Calculated properties

According to HSE06, one added water molecule (whole or as two hydroxyls) in amorphous In-Ga-Zn oxide (In:Ga:Zn = 2:1:1) (remark: a learned potential made the glass; not checked against measurements, and a related check on crystals missed) has a standard deviation over sites beside voids of the energy as two hydroxyls less that as the whole molecule of 0.32 eV.
At the DD-PBE0 level, one added water molecule (whole or as two hydroxyls) in amorphous In-Ga oxide (In:Ga = 3:1) (remark: a learned potential made the glass; not checked against measurements, and a related check on crystals missed) shows a standard deviation over sites beside voids of the energy as two hydroxyls less that as the whole molecule of 0.48 eV.
According to HSE06, one added water molecule (whole or as two hydroxyls) in amorphous In-Ga-Zn oxide (In:Ga:Zn = 5:1:3) (remark: a learned potential made the glass; not checked against measurements, and a related check on crystals missed) has a standard deviation over sites beside voids of the energy as two hydroxyls less that as the whole molecule of 0.48 eV.
At the DD-PBE0 level, one absorbed water molecule (undissociated or split into a hydroxyl pair) in an amorphous oxide with cation ratio In:Ga:Zn = 2:1:2 (remark: a learned potential made the glass; not checked against measurements, and a related check on crystals missed) shows a standard deviation over sites beside voids of the energy as two hydroxyls less that as the whole molecule of 0.27 eV.
According to HISS, a single H2O inserted as an intact molecule or an OH pair into a low-density (4.75 g/cm³) a-InGaZnO4 model (remark: a learned potential made the glass; not checked against measurements, and a related check on crystals missed) has a standard deviation over sites beside voids of the energy as two hydroxyls less that as the whole molecule of 0.33 eV.
According to HISS, one absorbed water molecule (undissociated or split into a hydroxyl pair) in an amorphous oxide with cation ratio In:Ga:Zn = 1:3:2 (remark: a learned potential made the glass; not checked against measurements, and a related check on crystals missed) has a standard deviation over sites beside voids of the energy as two hydroxyls less that as the whole molecule of 0.51 eV.
At the HSE06 (relaxed in HSE06) level, one added water molecule (whole or as two hydroxyls) in amorphous In-Ga oxide (In:Ga = 1:2) (remark: a learned potential made the glass; not checked against measurements, and a related check on crystals missed) shows a standard deviation over sites beside voids of the energy as two hydroxyls less that as the whole molecule of 0.49 eV.
At the r²SCAN level, one absorbed water molecule (undissociated or split into a hydroxyl pair) in an amorphous oxide with cation ratio In:Ga:Zn = 2:3:1 (remark: a learned potential made the glass; not checked against measurements, and a related check on crystals missed) shows a standard deviation over sites beside voids of the energy as two hydroxyls less that as the whole molecule of 0.33 eV.
At the HSE06 level, one absorbed water molecule (undissociated or split into a hydroxyl pair) in an amorphous oxide with cation ratio In:Ga:Zn = 1:3:6 (remark: a learned potential made the glass; not checked against measurements, and a related check on crystals missed) shows a standard deviation over sites beside voids of the energy as two hydroxyls less that as the whole molecule of 0.36 eV.
According to HISS, one added water molecule (whole or as two hydroxyls) in amorphous In-Zn oxide (In:Zn = 1:3) (remark: a learned potential made the glass; not checked against measurements, and a related check on crystals missed; the sites that gave a value needn't be typical) has a standard deviation over sites beside voids of the energy as two hydroxyls less that as the whole molecule of 0.26 eV.
According to r²SCAN, one added water molecule (whole or as two hydroxyls) in amorphous In-Ga-Zn oxide (In:Ga:Zn = 4:1:1) (remark: a learned potential made the glass; not checked against measurements, and a related check on crystals missed) has a standard deviation over sites beside voids of the energy as two hydroxyls less that as the whole molecule of 0.30 eV.
At the HISS level, one absorbed water molecule (undissociated or split into a hydroxyl pair) in an amorphous oxide with cation ratio In:Ga:Zn = 1:1:2 (remark: a learned potential made the glass; not checked against measurements, and a related check on crystals missed) shows a standard deviation over sites beside voids of the energy as two hydroxyls less that as the whole molecule of 0.36 eV.